Computed values

Task: estimate the a collision-limit estimate on ωB97M(2)//PBE0-D3(BJ) result for the gas-phase reaction Sc(NiPr2)3 → Sc(NiPr2)2 + NiPr2 (remark: not checked against measurements).
Answer: log10 of an upper bound on the high-pressure rate constant in s⁻¹ (200 °C) -20.5, log10 of an upper bound on the high-pressure rate constant in s⁻¹ (300 °C) -13.1 and log10 of an upper bound on the high-pressure rate constant in s⁻¹ (400 °C) -8.0

Q: What does rev-vdW-DF2 on r2SCAN+rVV10 geometries give for the reaction Si-Si + NH3 → Si-NH2 + H-Si of one molecule with one Si-Si bond in amorphous hydrogenated silicon with 10 at.% hydrogen content (simulated as H12Si108) (at one 2.45 Å bond picked for a low product, with the attacked Si bonded to 1 H and 3 Si, and the leaving Si to 4 Si at angles of 109°, 119° and 122° to the bond) (remark: barely checked against measurements; a learned potential made the glass; some cells of the glass have a lower form; probably about 0.2 eV too low, to judge by coupled cluster on molecules; the highest of 2 saddles; the energy may include a settling of the glass)?
A: The transition-state energy (relative to the free gas and the empty glass) is 0.44 eV.

Task: estimate the r2SCAN+rVV10 result for a free-standing (001) film of 6 cation layers cut from monoclinic (P21/c) HfO2 (with 1 × (O replaced by NH) on each face per 26 Å² cell) (remark: not checked against measurements; sensitive to the arrangement of H; the k-mesh can miss a band edge).
Answer: ionisation energy (mean of both faces) 5.61 eV, electron affinity (mean of both faces) 2.26 eV and calculated band gap (counting any surface states) 3.3 eV

Task: estimate the HSE06 on r2SCAN+rVV10 geometries result for Zn-Zr codoped zincblende GaN with 12.5% and 12.5% of the cations replaced, respectively (stress-free, one quasi-random Ga36Zn6Zr6N48 cell) (remark: not checked against measurements).
Answer: highest filled level relative to the wurtzite phase's (aligned at the anions) -0.23 eV and lowest empty level relative to the wurtzite phase's (aligned at the anions) -0.11 eV

Task: estimate the harmonic transition-state theory on RPBE//rev-vdW-DF2 result for the elementary step MoF6* → MoF5* + F* on NH-covered Mo(110) with 5.3 preadsorbed NH per nm² (1.12 nm² cell) (remark: the layer rearranges into a higher form than its reference, and a lower one may exist; DFT didn't follow the whole path; the saddle is mainly another motion than the bond's breaking; may be too fast, as any rise to the separated fragments isn't counted).
Answer: log10 of the forward rate constant in s⁻¹ (200 °C) 10.6, log10 of the forward rate constant in s⁻¹ (300 °C) 10.8 and log10 of the forward rate constant in s⁻¹ (400 °C) 11.0

Task: estimate the r2SCAN meta-GGA result for an H atom (neighbours Zn at 1.73 Å (which has 4 O), Zn at 1.92 Å (4 O); nearest O at 2.49 and 2.51 Å) with the most spin in its sphere at interstitial H (charge 0; as H on metal; nearest metals Zn at 1.7 Å, Zn at 1.9 Å, Zn at 2.9 Å, Zn at 3.0 Å and Ga at 3.1 Å) in amorphous Ga-Zn oxide (Ga:Zn = 1:2) (remark: a learned potential made the glass; this form is never the stable one in HSE06).
Answer: isotropic ¹H hyperfine coupling 669 MHz, principal ¹H hyperfine value (smallest in size) 668 MHz, principal ¹H hyperfine value (middle in size) 669 MHz and principal ¹H hyperfine value (largest in size) 670 MHz

Q: What does r2SCAN+rVV10//rev-vdW-DF2 give for surface-bound CH3N on silicon-terminated CoSi2(111) (remark: the same calculation in rev-vdW-DF2 missed its lab check)?
A: The formation energy (against CH4(g), NH3(g) and H2(g)) is 1.20 eV.

Q: What does r2SCAN+rVV10 give for a shorted capacitor of wurtzite Al0.67Sc0.33N (0001) between Pt(111) electrodes (10 cation planes thick, ordered alloy with zigzag chains of the rarer cation, fcc Pt strained to fit the film, abrupt single-domain model, planes counted from the interface that the polarization points away from) (remark: not checked against measurements)?
A: The mean cation Bader charge in cation plane 1 is 2.23 e, the mean cation Bader charge in cation plane 2 is 2.23 e, the mean cation Bader charge in cation plane 3 is 2.23 e, the mean cation Bader charge in cation plane 4 is 2.23 e, the mean cation Bader charge in cation plane 5 is 2.23 e and the mean cation Bader charge in cation plane 6 is 2.23 e.

Task: estimate the r2SCAN meta-GGA result for polar orthorhombic (Pca21) Hf0.5Zr0.5O2 with La on 6.25% of the cation sites and compensating vacancies on 1.56% of the O sites ((111) film at -3% biaxial strain, one quasi-random Hf15Zr15La2O63 cell, uniform polarization reversal with oxygen crossing the cation planes, through Pbcm) (remark: not checked against measurements).
Answer: switching barrier 124.6 meV per formula unit, energy of the reversed state relative to the start, with the dopants left in place 17.3 meV per formula unit and spontaneous polarization (half the charge switched along c) 64.2 μC/cm²

Q: What does B2GP-PLYP-D3(BJ)//ωB97X-D3(BJ) give for gas-phase negative ion formation via e⁻ + SnClI → SnI + Cl⁻ (remark: not checked against measurements)?
A: The thermochemical threshold energy at 0 K is 0.29 eV.

Q: What does HSE06 on r2SCAN geometries give for Be_In at the (0001) I2 stacking fault in InN (indium(III) nitride) (space group P6_3mc) (charge -1) (remark: not checked against measurements)?
A: The segregation energy (on the site nearest the fault plane, negative if bound, from the side of the polar fault on which the guest's energy is lower) is 0.128 eV and the segregation energy (on the lowest site near the fault, negative if bound, from the side of the polar fault on which the guest's energy is lower) is 0.010 eV.

Q: What does rev-vdW-DF2 give for CH3N(CH)CHCN(CH2)CH3 on Co(0001)?
A: The net Bader charge on the adsorbate is -1.05 e, the work function change on adsorption (one adsorbate per 0.85 nm²) is -1.80 eV and the highest harmonic wavenumber of the adsorbate is 3032 cm-1.

Task: estimate the TASK on r2SCAN geometries result for the P-4m2 phase of Si3Ge with arsenic substituted for 3.12% of its germanium atoms (3.8×10²⁰ dopants per cm³) (ordered alloy, periodic array of neutral dopants, at the undoped r2SCAN lattice, no spin-orbit coupling) (remark: not checked against measurements).
Answer: number of free electrons per dopant 1

Task: estimate the transition-state theory on optB88-vdW//r2SCAN+rVV10 (no better than guessing on published processes) result for the initial uptake of tetrakis(dimethylamido)hafnium after the inhibitor butanethiol (100 Pa; a layer with a one-molecule gap in each cell wherever it stays) on TiN(111), with a full layer of NH in the places of the next N versus amorphous HfO2 with 6.7 OH per nm² (precursor at 10 Pa) (remark: r2SCAN+rVV10 missed its lab check on sticking probabilities; first steps on ideal surfaces, not a film's selectivity; one patch of a glass that a learned potential made; this approach missed its lab check on selectivity; uptake on HfO2 is rough).
Answer: log10 of the uptake rate on NH-covered TiN over that on HfO2 (150 °C) -6.5, log10 of the uptake rate on NH-covered TiN over that on HfO2 (250 °C) -6.9 and log10 of the uptake rate on NH-covered TiN over that on HfO2 (350 °C) -6.8

Task: estimate the HSE06 (partly with r2SCAN force constants) + T-matrix and Boltzmann transport result for zinc on the beryllium site in wurtzite beryllia (space group P6_3mc) (charge -2, no free-carrier scattering, 1e20 defects/cm³) (remark: the same calculation in r2SCAN missed its lab check on dopants that give free carriers; the defect's scattering is probably a little low).
Answer: mean phonon-defect scattering rate (3 THz) 14 ns⁻¹, mean phonon-defect scattering rate (4 THz) 430 ns⁻¹, mean phonon-defect scattering rate (6 THz) 130 ns⁻¹, mean phonon-defect scattering rate (8 THz) 240 ns⁻¹, mean phonon-defect scattering rate (12 THz) 200 ns⁻¹ and mean phonon-defect scattering rate (16 THz) 250 ns⁻¹

Q: What does PBEsol on r2SCAN geometries give for one impact of a neutral 15 eV He atom on pristine tungsten (100) surface (incident along the normal, on a line that passes 1.16 Å from W at the top and 1.63 Å from W at the top, slab at 0 K) (remark: not checked against measurements; one trajectory, not a mean; too near zero to tell its sign)?
A: The lasting energy change (of the relaxed slab and whatever left it, at rest, over the untouched slab and the free projectile) is -0.01 eV.